Computed values

compound, symmetry, case, functional, remark, result
cubic TaC, Fm-3m, "free-standing (100) slab, 2.9 nm thick,, conduction along [011] at 300 K, 13 atomic planes thick", PBEsol on rescaled r2SCAN geometries, not checked against measurements, ballistic conductance per unit width for a Fermi level shift of -0.2 eV 35.2 G₀/nm; ballistic conductance per unit width for a Fermi level shift of -0.1 eV 37.0 G₀/nm; ballistic conductance per unit width for a Fermi level shift of +0.1 eV 40.5 G₀/nm; ballistic conductance per unit width for a Fermi level shift of +0.2 eV 41.7 G₀/nm
gas-phase dissociative electron attachment e⁻ + MgCp(tBu) → MgCp + tBu⁻, -, -, B2GP-PLYP-D3(BJ)//ωB97X-D3(BJ), not checked against measurements, thermodynamic threshold energy at 0 K 2.22 eV
rutile GeO2, -, "pair made of a Ge vacancy defect and a Si-on-Ge substitution, charge -3, spin 1/2, about C1 symmetry, nucleus: Ge with 6 O at 1.77 to 1.95 Å, 3.55 Å from the atom with the most spin", HSE06, the isotropic part lacks core polarization, isotropic ⁷³Ge hyperfine constant 0.61 MHz; ⁷³Ge dipolar hyperfine constant T (A∥ = a_iso + 2T) -0.06 MHz
"hydroxylated monoclinic HfO2(-111), with 2.3 terminal OH and 2.3 bridging OH per nm²", -, "O atom (in H2O2Zr; bonded to H and Zr) of the adsorbed product of the step O-H* + O-Zr(OH)3* → (O)2Zr(OH)2* + H2O (earlier: ZrCl4 binds at O-H and loses Cl as HCl, then H2O replaces the grafted group's Cl with OH, releasing HCl (three times)), coverage 0.76 per nm²", PBEsol ΔSCF on r2SCAN+rVV10 geometries, not checked against measurements; the product may have lower forms, O 1s binding energy shift relative to O bonded to 2 H in gas-phase H2O -2.90 eV
Ru(0001) (clean surface), -, "ordered monolayer of the thiol C6HF5S (R-SH → RS* + ½ H2, R = pentafluorophenyl), 2-molecule cell, 3.97 molecules/nm²", optB88-vdW on rev-vdW-DF2 geometries, this kind of calculation missed its lab check; such changes were mostly too negative; noisy by about 0.05 eV, ΔΦ -0.07 eV
"silanol-terminated SiO2 (α-cristobalite, (101) face) with 4.9 single ≡Si–OH sites per nm²", -, "C atom (bonded to H, O and 2 C) of intact adsorbed GaMe2(OiPr), surface concentration Γ = 0.61 nm⁻²", r2SCAN ΔSCF on r2SCAN+rVV10 geometries, not checked against measurements, "core-level C 1s binding-energy shift (relative to C bonded to H, O and 2 C in gaseous GaMe2(OiPr)) 0.22 eV; initial-state part of the C 1s shift (relative to C bonded to H, O and 2 C in gaseous GaMe2(OiPr)) 0.82 eV; final-state (screening) part of the C 1s shift (relative to C bonded to H, O and 2 C in gaseous GaMe2(OiPr)) -0.60 eV"
"(Na, In)-codoped w-ZnO with Na on 4.17% and In on 4.17% of cation sites", -, "zero stress, single Zn44Na2In2O48 SQS, homogeneous polarization switching via the nonpolar h-BN-like phase", PBEsol, the same calculation in r2SCAN+rVV10 missed its lab check; real films switch at far lower fields, "ideal coercive field from the steepest point of the switching energy profile, forward 15.9 MV/cm; E_c (intrinsic, max. path slope, backward) 15.4 MV/cm"
4H-SiC, -, "pair made of a vanadium-on-Si substitution and a P-on-C substitution, 4H polytype, charge +1, spin 1/2, on the quasi-cubic site of C and the quasi-cubic site of Si, about Cs symmetry, nucleus: Si with 3 C at 1.86 to 1.87 Å and 1 P at 2.17 Å, 3.76 Å from the atom with the most spin, mean of 2 alike", PBEsol on HSE06 geometries, the isotropic part lacks core polarization, isotropic ²⁹Si hyperfine parameter A_iso -13.0 MHz; anisotropic HF interaction constant b for ²⁹Si (defined by A∥ = a + 2b) -1.24 MHz
"As• site back-bonded to two Ga and one As, near the interface of Al2O3 grown on As-terminated GaAs(001)", -, "1.6 Å into the GaAs from interface 2, the lower As-terminated (001) face of GaAs against Al2O3, total charge 0, reaction: As-H + H2O → As-OH + H2", r2SCAN+rVV10, "one path at one site in one model; a route with other bond changes is lower; an end point may not be fully relaxed; more than one step, with one saddle converged; a lower spin state wasn't relaxed; not checked against measurements", barrier height for the reverse reaction 2.00 eV
"bare, unpassivated (-111) surface of the monoclinic polymorph of ZrO2", -, "S atom (in ClOS; bonded to O and Cl, and to O of the surface) of reacted SOCl2 (split into ClOS (on O and Zr) and Cl (on Zr)), surface concentration Γ = 0.75 nm⁻²", r2SCAN ΔSCF on r2SCAN+rVV10 geometries, "not checked against measurements; other products may be lower; less sure, as electrons probably drifted into a level that the hole pulls down", S 2p3/2 core-level shift relative to S bonded to O and 2 Cl in gas-phase SOCl2 -1.96 eV; ΔBE_final(S 2p3/2) vs. S bonded to O and 2 Cl in gas-phase SOCl2 -1.99 eV
wurtzite GaN, P6_3mc, "pair made of a S-on-N substitution and a Be-on-Ga substitution, charge 0, Cs symmetry, local vibrational mode: the 2nd highest of 5, in a phonon gap", r2SCAN, "its lab check passed, but had no case like this", harmonic ¹⁴N → ¹⁵N isotope shift for an N atom 1.76 Å from the defect Be atom -4.3 cm^-1
cubic BN (F-43m) with Se/(Se+N) = 1.56% (1.3×10²¹ cm⁻³), -, "periodic charge-neutral doping, pristine r2SCAN lattice constants, SOC not included", HSE06 on r2SCAN geometries, this method missed its lab check, Fermi level relative to the valence band maximum 5.985 eV; electron effective mass from the plasma frequency 0.405 m_0; unscreened plasma frequency 2.13 eV
amorphous In-Zn oxide (In:Zn = 1:5), -, "H atom (neighbours Zn at 1.60 Å (which has 2 O), Zn at 1.79 Å (4 O), Zn at 2.22 Å (3 O); nearest O at 2.30 and 2.31 Å) at an O vacancy with one H 2.3 Å away (charge -1; as H on metal; the missing O was bonded to 1 In and 4 Zn; the metals nearest to the vacant site are Zn at 1.5 Å, Zn at 1.7 Å, Zn at 2.0 Å, Zn at 2.4 Å and In at 2.4 Å)", LAK on r2SCAN geometries, "such values missed their lab check, which had only other elements; a learned potential made the glass; it may ionize in a larger cell; metals trap two of the electrons, and in HSE06 such forms are almost never as stable as charge +1", electric quadrupole coupling constant C_Q of the ²H nucleus 0.055 MHz; asymmetry parameter η of the electric field gradient tensor 0.42
reaction Al(N(CH3)2)(acac)* → Al(acac)* + N(CH3)2* on Al-terminated NiAl(100), -, acac: acetylacetonate, rev-vdW-DF2, this method missed its lab check, activation energy (E_a) relative to the adsorbed reactant state 0.81 eV
reaction Al(N(CH3)2)3* → Al(N(CH3)2)2* + N(CH3)2* on Al-terminated θ-CuAl2(001) precovered with 2.2 acac per nm², -, "1.83 nm² cell, acac: acetylacetonate", harmonic transition-state theory on rev-vdW-DF2, "this method missed its lab check on clean surfaces' barriers; the layer has a lower arrangement that the search missed; the surface itself rearranges; the layer rearranges into a higher form than its reference, and a lower one may exist; may be too fast, as any rise to the separated fragments isn't counted", "base-10 logarithm of the reaction probability per incident gas molecule at 300 °C, if not blocked by the layer -9.9"
amorphous InGaZnO_x (In/Ga/Zn molar ratio 3/1/1), -, "O vacancy holding one H (charge 0; as H on metal; the missing O was bonded to 3 In; nearest metals In at 2.0 Å, In at 2.1 Å, In at 2.1 Å, Ga at 3.5 Å and In at 3.8 Å)", HSE06 on r2SCAN geometries, not checked against measurements; a learned potential made the glass; it may ionize in a larger cell; this form is never the stable one in HSE06, "overall ESR hyperfine broadening from In, Ga and H nuclei (standard deviation σ) 516.8 mT; overall ESR hyperfine broadening from In, Ga and H nuclei (standard deviation σ, single dominant nucleus excluded) 33.1 mT; participation ratio P of the spin distribution (~170-atom cell, whole cell = 1) 0.030"
cubic GaP, -, "Hg-on-Ga substitution, charge 0, spin 1/2, about Cs symmetry, nucleus: P with 4 Ga at 2.36 Å, 7.84 Å from the atom with the most spin, mean of 2 alike", DD-PBE0 on HSE06 geometries, probably depends on the cell's size; sensitive to the k-mesh; the isotropic part lacks core polarization, ³¹P Fermi contact hyperfine constant 6.19 MHz; ³¹P dipolar HFC A_dip (A∥ = A_iso + 2A_dip) 8.92 MHz
"alpha-AlF3 (01-12), 6-fold coordinated site", -, "ligand transfer F* + Al(C2H5)3 → C2H5* + AlF(C2H5)2, which hands C2H5 to a top Al atom (originally bonded to 6 F), surface unit cell of 1.92 nm²", r2SCAN+rVV10, -, "r(C-Al) at the TS, bond formed 2.27 Å; r(Al-F) at the TS, bond formed 2.01 Å; interatomic Al-C distance in the activated complex (bond cleaved by the reaction) 2.15 Å; minimum possible magnitude of the TS imaginary frequency 399 cm^-1"
HfO2/SiO2 on Si(001), -, O atom (bonded to 3 Hf at 1.99 to 2.68 Å; 2.5 Å from the defect's centre; 3.3 Å into the amorphous HfO2 from the SiO2/HfO2 interface nearest the channel's upper face) at an O vacancy (charge 0; 1.6 Å into the amorphous HfO2 from the SiO2/HfO2 interface nearest the channel's upper face) in a stack, r2SCAN ΔSCF on HSE06 geometries, atoms' shifts narrowly missed their lab check; one small model of the interface; atoms move off their sites; the defect has rebonded away from its first site; includes this model's interface dipole, O 1s CLS vs. the average BE in the interior of the defect-free a-SiO2 layer atop the channel -2.60 eV
gaseous HfCl3(acac), -, name: (acetylacetonato)trichlorohafnium, binary-encounter-Bethe (BEB) theory on G0W0 levels//ωB97X-D3(BJ), not checked against measurements, total electron ionization (EI) cross-section maximum 29.4 Å²; position of the maximum in the electron ionisation cross-section 74 eV
reaction AlI* → Al* + I* on Al-terminated Al3Ta(110) precovered with 17.2 Al per nm², -, 1.4 nm² surface supercell, optB88-vdW//rev-vdW-DF2, the same calculation in rev-vdW-DF2 missed its lab check on clean surfaces' barriers; the surface itself rearranges, "activation energy (E_a) relative to the adsorbed reactant state 0.32 eV; reverse reaction barrier with respect to separately adsorbed products 0.23 eV; apparent activation barrier, referenced to the gas-phase reactant -1.33 eV"
amorphous In-Ga-Zn oxide (In:Ga:Zn = 1:2:1), -, "In atom (with a share of the trapped electrons; neighbours O at 2.21, 2.26 and 2.31 Å; nearest metal Zn at 2.75 Å; 1.64 Å from the defect) at an O vacancy holding one H (charge -1; as H on metal; the missing O was bonded to 1 In, 1 Ga and 1 Zn; nearest metals In at 1.6 Å, Zn at 1.9 Å, Ga at 2.1 Å, Ga at 3.1 Å and Ga at 3.3 Å)", r2SCAN, "such values missed their lab check, which had only other elements; a learned potential made the glass; it may ionize in a larger cell; metals trap two of the electrons, and in HSE06 such forms are almost never as stable as charge +1; includes a lasting rearrangement of the glass", ¹¹⁵In nuclear quadrupole coupling constant (C_Q) -238 MHz; asymmetry parameter η of the electric field gradient tensor 0.32
one Mn atom adsorbed on Si(111) with each topmost Si atom capped by a single F, -, -, r2SCAN+rVV10, this method missed its lab check on barriers; functionals disagree on its spin; an idealized termination, lowest hopping diffusion barrier 0.170 eV
O on N's site with added H near the interface of Si3N4 on the polar faces of GaN, -, "distance from interface 2 6.0 Å, within GaN, (000-1) N-face in contact with Si3N4", HISS, one site in one model; a metastable level in HSE06; the same calculation in HSE06 missed its lab check, "E(+1/0) − E_V, with E_V of GaN 1.68 eV"
N on O's site near the interface of Al2O3 on Al0.25Ga0.75N(0001), -, "0.7 Å into the amorphous Al2O3 from interface 1, the Ga face, (0001), of Al0.25Ga0.75N against Al2O3, at a site bonded to 2 Al + 1 Ga", HSE06, one site in one model; shallow levels aren't counted, equilibrium charge state with E_F = E_VBM of Al0.25Ga0.75N 3 e; charge state with the lowest formation energy for E_F at the CBM of Al0.25Ga0.75N -1 e
gaseous CoCp(C2Me2)(CO)⁺, -, "doublet, cation of: (2-butyne)(carbonyl)(cyclopentadienyl)cobalt", ωB97X-D3(BJ), -, Co Hirshfeld charge 0.19 e; Hirshfeld charge of the cyclopentadienyl ligand 0.32 e; Hirshfeld charge on the 2-butyne ligand 0.33 e; Hirshfeld charge on the CO ligand 0.16 e; Hirshfeld spin population on the Co atom 0.97; Hirshfeld α − β electron population of the cyclopentadienyl ligand 0.00
trigonal V2N, P-31m, "Ta impurity, Δμ_i ≤ 0 and vacancy E_f ≥ 0 as the only bounds on the rich limits, no limits from other compounds", optB86b-vdW on r2SCAN geometries, not checked against measurements; this route is in doubt, "equilibrium interstitial diffusion activation energy Q in the V-rich limit, measured from its lowest-energy site 6.67 eV; equilibrium interstitial diffusion activation energy Q in the N-rich limit, measured from its lowest-energy site 8.32 eV"
amorphous ZrO2 on amorphous Al2O3, -, Zr atom (bonded to 7 O at 2.06 to 2.28 Å; 3.3 Å from the defect's centre; 4.9 Å into the amorphous ZrO2 from the other interface) at interstitial H (charge +1; 5.1 Å into the amorphous ZrO2 from the interface) in a stack, HSE06, one small model of the interface; includes a wider rearrangement of the stack, Zr IAO charge (ground state) 1.56 e
Ge dangling bond backed by two Si and one Ge near the interface of SiO2 on relaxed Si0.5Ge0.5(001), -, "0.5 Å into the Si0.5Ge0.5 from interface 2, total charge 0, reaction: Ge-H + HF → Ge-F + H2", HISS, one path at one site in one model; the products have a lower arrangement; not checked against measurements, barrier height for the reverse reaction 1.21 eV; reaction energy 0.50 eV
shorted metal-ferroelectric-metal structure of Pca2_1 Hf0.5Zr0.5O2(001) with W(110) as top and bottom electrodes, -, "8 cation planes thick, ordered alloy, bcc W strained to fit the film, abrupt single-domain model, polarization counted from cubic fluorite, with Nb in place of all the outermost cations and 1/2 O added for each outermost cation at its top interface, at the bottom electrode", PBEsol on r2SCAN+rVV10 geometries, the same calculation in r2SCAN+rVV10 missed its lab check; includes any change in the interface's bonding, switching-induced shift of the electron injection barrier (P away from minus toward the electrode) -0.47 eV
cubic ScAl, Pm-3m, "Be diffusion by exchange with a vacancy, substitutional on the Al site, paired with V_Al", PBEsol on r2SCAN geometries, not checked against measurements, "E_b(solute–vacancy), with E_b > 0 for attraction -0.04 eV"
V_O near the a-HfO2/a-In2O3 interface, -, "site with 3 Hf and 1 In neighbors in amorphous HfO2, 1.0 Å away from interface 1", HISS, one site in one model; one charge is only metastable; not converged with the cell's size; the same calculation in HSE06 missed its lab check, +1/0 CTL referenced to the VBM of amorphous In2O3 3.52 eV